Computed values

Calculations on the reaction SiH3* + H* → SiH2* + H2(g) (elimination from an adsorbed fragment; the group's H leaves with the other site's H) at two neighbouring top atoms (C-SiH3 and C-H) on otherwise H-covered 4H-SiC(000-1) (0.98 nm² cell) with r²SCAN+rVV10 yield a zero-point correction to the activation barrier of -0.13 eV and a zero-point correction to the reaction energy (to the separated products) of -0.23 eV.

With DFT (PBEsol), we obtain for body-centered cubic Rb (DFT-r2SCAN optimised crystal structure) a ρλ at constant λ of 26.4 ×10⁻¹⁶ Ω m².

With r²SCAN+rVV10, we obtain for the reaction Mo(MeCp)(CO)2(NO) → Mo(MeCp)(CO)(NO)* + CO* (Mo(MeCp)(CO)2(NO) = dicarbonyl(methylcyclopentadienyl)(nitrosyl)molybdenum) on clean (0001) facet of Ru (1.01 nm² of surface per supercell) (remark: this method missed its lab check on barriers; a structure isn't fully relaxed) an Ea from the adsorbed state of 0.50 eV and a saddle-point energy relative to the isolated reactants of -4.50 eV.

Calculations on an MFM capacitor at V = 0 (film: Pca21 Hf0.5Zr0.5O2 (111), both electrodes: Ru (0001)) (6 cation planes thick, ordered alloy, hcp Ru strained to fit the film, abrupt single-domain model, polarization counted from cubic fluorite, polarized from bottom to top, with one O vacancy just under cation plane 2 from the bottom (by its place in the cubic fluorite), on a site that is threefold in the bulk, one per 45 Å², neutral cell) with RPBE on r²SCAN+rVV10 geometries (remark: not checked against measurements; the defect is spread over several sites) yield a ΔE_vac (ref. O2, 0 K, uncorrected) of 4.31 eV.

Calculations on the reaction PCl3 → PCl2* + Cl* on H/Si(100)-(2×1) at one H per dimer atom (surface cell area 1.18 nm², p = 10 Pa) with transition-state theory on r²SCAN+rVV10 (remark: this method missed its lab check on sticking probabilities; with estimated vibrations) yield a log10 of the pre-exponential factor for the reaction from the adsorbed state in s⁻¹ at 250 °C of 11.7 and a log10[k(250 °C)/s⁻¹] for the adsorbed precursor state reacting of -2.5.

Calculations on gaseous GaMe(nPr) (name: methyl(propyl)gallium) with binary-encounter-Bethe (BEB) theory on Hartree-Fock orbitals with an ωB97M-V threshold (remark: not checked against measurements) yield a kiz (Maxwellian, Te = 2 eV) of 8.2e-16 m³/s, a kiz (Maxwellian, Te = 3 eV) of 4.4e-15 m³/s, a kiz (Maxwellian, Te = 5 eV) of 2.3e-14 m³/s and a kiz (Maxwellian, Te = 10 eV) of 1.1e-13 m³/s.

With scalar-relativistic r²SCAN, we obtain for an isolated pair of neutral Se and Cs atoms (lowest electronic state found, the interaction energy over the bare nuclei's repulsion) (remark: not checked against measurements) a screening function Φ(R = 1.3 Å) of 0.00356, a screening function Φ(R = 1.4 Å) of 0.00262, a screening function Φ(R = 1.5 Å) of 0.00191, a screening function Φ(R = 1.6 Å) of 0.00138, a screening function Φ(R = 1.8 Å) of 0.000680 and a screening function Φ(R = 2 Å) of 0.000268.

Calculations on an ordered alloy with scandium at a site fraction x = 1/4 on the gallium sublattice of GaN [P6_3mc] (B4 parent lattice, cell formula Ga3ScN4, cell symmetry P3m1, total charge 0, complete (0001) planes of Sc, [0001] tensile test under uniaxial stress conditions) with RPBE yield a true stress at 1% elongation of 2.41 GPa, a true stress at 2.5% elongation of 6.01 GPa, a true stress at 5% elongation of 11.8 GPa, a true stress at 7.5% elongation of 17.0 GPa, a true stress at 10% elongation of 21.0 GPa and a true stress at 12.5% elongation of 23.3 GPa.

In the lab, ZnS (phase not stated) shows a defect level above the valence band of 550 meV (for P, acceptor). Calculations on P on S's site in zinc-blende ZnS [F-43m] (in its lowest form at each charge) with HSE06 hybrid DFT (remark: not checked against measurements) yield a (0/-) charge transition level above the VBM of 0.85 eV, a ∂(ε(0/-1) − E_VBM)/∂P of -7 meV/GPa and a pressure dependence of the (0/-1) level depth below EC, d(EC − ET)/dP of 71 meV/GPa.

With PBEsol + non-self-consistent spin-orbit coupling on rescaled r²SCAN geometries, we obtain for a free-standing 0.84 nm thick (10-10) film of MoP [P-6m2] (6 atomic layers, unlike faces with the top one P-terminated, with 9.7 H atoms/nm² adsorbed in an ordered layer on the top face, 300 K, current along [0001]) (remark: not checked against measurements) a G_ball/W of 7.92 G₀/nm, a ballistic conductance normalised to cross-sectional area of 0.735 ×10¹⁵ S/m², a ballistic conductance per unit area relative to bulk of 0.970, a relative conductivity σ/σ_bulk (constant-τ approximation, same τ for both) of 0.519 and a ballistic conductance ratio G/G_clean (same crystallographic direction) of 0.916.

With transition-state theory on optB88-vdW//r²SCAN+rVV10, we obtain for the reaction Si2Cl6 → SiCl3* + SiCl3* on pristine TiN(100) (surface cell area 1.16 nm², p = 10 Pa) (remark: r2SCAN+rVV10 missed its lab check on sticking probabilities; the adsorbed molecule has a nearly broken bond; the product can fall back, so it assumes a further step that takes 1 s; with estimated vibrations) a lg(r_net / s⁻¹) per site, competing pathways excluded, T = 150 °C of 0.5, a lg(r_net / s⁻¹) per site, competing pathways excluded, T = 250 °C of 0.3, a lg(r_net / s⁻¹) per site, competing pathways excluded, T = 350 °C of 0.2 and a lg(r_net / s⁻¹) per site, competing pathways excluded, T = 450 °C of 0.2.

Calculations on gaseous Si(OH)3⁻ (singlet, anion of: trihydroxosilicon) with ωB97X-D3(BJ) yield a shortest distance from the central silicon atom to a ligand oxygen atom of 1.722 angstrom, a max. central atom-ligand distance d(Si-O) of 1.759 angstrom, a min ∠O-Si-O of 93 degrees and a widest O–Si–O angle of 103 degrees.

Calculations on atomic Cl adsorbed on Si-terminated CoSi2(111) precovered with 16.1 Si per nm² (slab area 1.12 × 10⁻¹⁴ cm² per cell) with rev-vdW-DF2 yield a d(Cl_ads–Si_surf), shortest of 2.08 angstrom.

Calculations on dissociative electron capture by gaseous ReO3Cl to give ReO2Cl⁻ and atomic oxygen with r²SCAN-D4//ωB97X-D3(BJ) (remark: not checked against measurements) yield a minimum energy thermochemically required for the reaction at 0 K of 4.02 eV.

Calculations on the reaction Si2H6 → SiH2(SiH3)* + H* (opening one of the surface's Si-Ge bonds) on (2×1)-reconstructed Si0.5Ge0.5(100) with each dimer atom capped by one Cl (1.22 nm² of surface per supercell) with r²SCAN+rVV10 (remark: this method missed its lab check on barriers; a lower path may exist; one random arrangement of the alloy) yield a saddle-point energy relative to the isolated reactants of 1.67 eV.

With ωB97M-V//r²SCAN+rVV10, we obtain for bis(ethylcyclopentadienyl)ruthenium adsorbed on a full inhibitor layer of bis(dimethylamino)dimethylsilane (bound by SiMe2(NMe2)2 + H* → SiC4H12N* + C2H7N; 0.7 per nm²) on methylated amorphous SiO2 with 2.8 × 10¹⁴ Si-CH3/cm² and 1.4 × 10¹⁴ OH/cm² (SiOCH model) (1.45 nm² of surface per supercell) (remark: not checked against measurements; one patch of a glass that a learned potential made; the slab may have a lower form) an adsorption energy for molecular (undissociated) adsorption, negative if favorable of -0.88 eV.

With ωB97M-V//ωB97X-D3(BJ), we obtain for gaseous ZrCl(OMe) (name: chloro(methoxo)zirconium) a Zr(5s) character of the attached electron's orbital at the anion's equilibrium geometry of 67 %, a Zr(4d) character of the attached electron's orbital at the anion's equilibrium geometry of 27 %, a share of the attached electron's orbital in the relaxed anion not accounted for by the isolated atoms' occupied shells of 5 % and an excess-electron orbital RMS radius (optimised anion) of 2.4 angstrom.

With a collision-limit estimate on r²SCAN-D4//PBE0-D3(BJ), we obtain for the gas-phase reaction Zr(OMe)4(OMe2) → Zr(OMe)4 + Me2O (remark: not checked against measurements; at the collision or kT/h limit) an upper-limit estimate of log10(k∞ / s⁻¹) at T = 300 °C of 13.1.

With r2SCAN meta-GGA, we obtain for an O atom (bonded to 3 In and 1 Ga; 3.93 Å from the defect) at an O vacancy holding one H (charge -1; as H on metal; the missing O was bonded to 2 In and 2 Zn; nearest metals Ga at 1.6 Å, In at 1.6 Å, Zn at 2.1 Å, Ga at 3.2 Å and Zn at 3.4 Å) in amorphous In-Ga-Zn-O (In:Ga:Zn = 3:1:1) (remark: such values missed their lab check; a learned potential made the glass; it may ionize in a larger cell; metals trap two of the electrons, and in HSE06 such forms are almost never as stable as charge +1) a ¹⁷O NMR quadrupolar coupling parameter C_Q of 1.63 MHz and an EFG asymmetry parameter η of 0.28.

With r²SCAN on r²SCAN+rVV10 geometries, we obtain for a Si atom (in Cl5Si2; bonded to 2 Cl and Si, and to 2 O of the surface) of the adsorbed product of the step O-H* + Si2Cl6 → O-Si(SiCl3)Cl2* + HCl (SiCl3 = trichlorosilyl) on hydroxylated monoclinic HfO2 (-111) facet with 2.3 terminal OH and 2.3 μ-OH groups per nm² (adsorbed at an areal density of 0.76/nm²) (remark: the product may have lower forms) an atoms-in-molecules (AIM) charge on Si in the ground state of 2.54 e, a q_Bader(Si) with the core hole (hole charge included) of 1.75 e and an extra electrons in the adsorbate's Bader volumes with the core hole relative to the ground state (overestimate of charge transfer) of 0.44.

With rev-vdW-DF2, we obtain for the elementary step CH3F* + * → CH3* + F* on Rh(211) (remark: not checked against measurements) a reaction energy for separately adsorbed reactants and products of -1.15 eV.

Calculations on wurtzite AlN doped with 8.33% In on the cation sites ((0001)-oriented film at 0% biaxial strain, single Al44In4N48 special quasirandom structure, lowest unconstrained polarization-switching path found for 48 formula units) with HSE06 on r²SCAN+rVV10 geometries yield a theoretical band gap Eg (at the transition state) of 4.5 eV.

Calculations on an interstitial As atom (As_i) in MgO with DD-RSH-CAM (remark: a lower state may be missing; an unsure finite-size correction; the carriers may be the host's own; a charge may not be stable; the host's gap may be too wide; the guest may have taken a host atom's site; this method missed its lab check) yield a (5+/3+) charge transition level above the VBM of 1.37 eV and a (5+/3+) charge transition level below the CBM of 7.16 eV.

With transition-state theory on ωB97M-V//r²SCAN+rVV10, we obtain for Mo(CO)6 adsorbed on a full inhibitor layer of methanethiol (bound by MeSH + OH* → CH3S* + H2O; 4.5 per nm²) on amorphous Al2O3 with 7.2 OH per nm² (1.11 nm² cell) (remark: not checked against measurements; one patch of a glass that a learned potential made; the slab has a lower form; with estimated vibrations) an Arrhenius activation energy of molecular desorption at 250 °C of 0.65 eV, a decadic logarithm of the molecular desorption rate constant in s⁻¹ at 150 °C of 8.7, a decadic logarithm of the molecular desorption rate constant in s⁻¹ at 250 °C of 10.2 and a decadic logarithm of the molecular desorption rate constant in s⁻¹ at 350 °C of 11.2.

With DFT (PBEsol), we obtain for Ta at the Σ3 (111)[1-10] symmetric tilt grain boundary in bcc Mo (one solute atom per 0.69 nm²) (remark: only its sign in r2SCAN was checked against measurements) a change in Griffith work of interfacial separation per solute atom (Rice-Wang, negative if embrittling), solute at the energetically preferred site on either fracture surface of -0.09 eV.

Calculations on gaseous RuO(chd)(CO)2 (chd: 1,3-cyclohexadiene) with PBE0-D3(BJ)//ωB97X-D3(BJ) (remark: a species has a lower, rearranged form) yield an E(triplet) − E(singlet) of 41.6 kJ/mol.

With BEEF-vdW on rescaled rev-vdW-DF2 geometries, we obtain for atomic O on the ferromagnetic Ni(111) surface (2.1 × 10¹⁴ O atoms/cm², lowest-energy position) (remark: the same calculation in rev-vdW-DF2 missed its lab check on pure metals) an adsorption energy of O relative to H2O(g) − H2(g) (negative = exothermic) of 0.11 eV.

With a mean-field microkinetic model on RPBE//rev-vdW-DF2 (worse than guessing on published processes), we obtain for thermal ALD of RuAl on Al-terminated RuAl(100) using Ru3(CO)12 followed by Al(N(CH3)2)3 and then H2 (doses: 10 Pa for 2 s then 100 Pa for 10 s then 100 Pa for 10 s, with 5 s purges) (remark: this model missed its lab check; growth from the precursor alone may be false; the model has no sink for the precursor's carbon, so any that stays limits growth; no growth of RuAl, with solid C favoured; that may be false, as this functional puts deposition too far uphill) a net Al growth per cycle at 100 °C of 0.00 atoms/nm² and a net Ru growth per cycle at 100 °C of 0.00 atoms/nm².

Calculations on the reaction N-H* + Ru(EtCp)2 → N-Ru(EtCp)* + EtCpH (Ru(EtCp)2 = bis(ethylcyclopentadienyl)ruthenium) at a full inhibitor layer of benzotriazole (bound by benzotriazole + NH2* → C6H4N3* + NH3; 3.4 per nm²), less one molecule per cell, on amorphous Si3N4 with 4.3 NH2 and 4.3 NH per nm² (1.16 nm² cell, gas at 10 Pa) with transition-state theory on r²SCAN+rVV10 (remark: not checked against measurements; its edge-sharing tetrahedra may be unusually reactive; one patch of a glass that a learned potential made; the slab has a lower form; with estimated vibrations) yield an Arrhenius activation energy of the reaction from the adsorbed state at 250 °C of 2.89 eV, a log10 of the pre-exponential factor for the reaction from the adsorbed state in s⁻¹ at 250 °C of 12.9, a log10[k(250 °C)/s⁻¹] for the adsorbed precursor state reacting of -14.9, a decadic logarithm of the reverse reaction rate constant, k in s⁻¹, at 250 °C of 5.9, an Arrhenius desorption energy E_des of the gaseous product, T = 250 °C of 0.77 eV and a log10(A_des / s⁻¹) for the gaseous product at 250 °C of 18.4.

Calculations on the Zn-N pair (ZnGa–NO) in monoclinic InGaZnO4 [P2/m] (Ga and Zn ordered in rows, charge +1, spin 1/2, on the O site with 2 Ga and 2 Zn at a mean 1.99 Å, about Cs symmetry, nucleus: Ga with 3 O at 1.84 Å and 1 N at 1.88 Å, 1.88 Å from the atom with the most spin) with r²SCAN on HSE06 geometries (remark: this charge is never the stable one) yield a ⁶⁹Ga quadrupolar coupling constant CQ of 15.4 MHz and a net unpaired spin inside the atomic Voronoi polyhedron of 0.000 electrons.

Calculations on an In atom (neighbours O at 2.16, 2.24, 2.24, 2.24, 2.26 and 2.40 Å; H at 1.86 Å; nearest metal In at 3.06 Å; 1.86 Å from the defect) at interstitial H (charge -1; as H on metal; nearest metals In at 1.9 Å, In at 1.9 Å, Zn at 2.7 Å, In at 3.2 Å and In at 3.3 Å) in amorphous In-Ga-Zn-O (In:Ga:Zn = 3:2:1) with r2SCAN meta-GGA (remark: not checked against measurements; a learned potential made the glass; usually not the lowest form at this charge; without the cell's charged background, about 0.2 eV higher per unit of positive charge; with the core hole its sign may differ) yield an In 1s XPS binding energy shift (initial-state approximation) referenced to the mean of all In sites in the defect-free film of -0.16 eV and a change in the atom's initial-state In 1s binding energy on introducing the defect of -0.13 eV.

With transition-state theory on r²SCAN+rVV10, we obtain for the reaction Si(nBu)(OH)3 → Si(nBu)(OH)2* + OH* (Si(nBu)(OH)3 = butyltrihydroxysilane) on bare W(110) (1.13 nm² cell, gas at 10 Pa) (remark: this method missed its lab check on sticking probabilities) a decadic logarithm of the reverse reaction rate constant, k in s⁻¹, at 250 °C of 5.7.